DFT results

crystal	symmetry	system	functional	remark	surface energy γ [J/m2]
LiTaAl2	P4/mmm	(001) surface	PBEsol	-	1.00
tetragonal ordered Mg0.75Zn0.25Te	I-42m, No. 121	(102) surface	r²SCAN	-	0.36
orthorhombic Au2Ta	Immm, No. 71	(101) surface	r²SCAN	-	1.22
triclinic Bi8In3O28RuTa3W	P1, No. 1	(011) surface	r²SCAN	may be polar	0.84